Compound & Symmetry & Method & E$_{f}$ [eV/atom] \\
\hline
TiPtSe2Te2 & Pm & rev-vdW-DF2 & -0.60 \\